| formula | symmetry | case | functional | result |
|---|---|---|---|---|
| Y2Te2Se | - | sheet, two layers, parallel, Te over Te | PBE+D3(BJ) | IP 5.7 eV |
| Sb2Se2Te | - | ultrathin sheet, bilayer, 180° twist, Se on top of Sb | PET-MAD-S 1.6+D3(BJ) (machine-learned potential) | interlayer binding energy of the bilayer 0.349 J/m² |
| Ag5CuSn2 | Pmm2 | - | DFT (LDA) | electronic density of states near the Fermi level (within about 0.4 eV) 0.280 states/eV per atom |
| CeYCu2Zn2P4 | Pc | m/n superlattice, m = 2, n = 2 | DFT-PBE | formation enthalpy -0.8 eV atom⁻¹ |